DFT results

NaBeP (sodium beryllium phosphide) (No. 187)
functional: hybrid DFT (HSE06)
calculated largest energy gap near the Fermi level: 1.285 eV
calculated highest occupied to lowest unoccupied eigenvalue gap: 1.285 eV

Pb$_{7}$HgTe$_{8}$ (lead mercury telluride) (No. 47), neutral vacant lead site (site 4 of 4), supercell of 32 atoms
functional: DFT (r2SCAN)
calculated largest energy gap near the Fermi level: 0.242 eV
calculated highest occupied to lowest unoccupied eigenvalue gap: 0.000 eV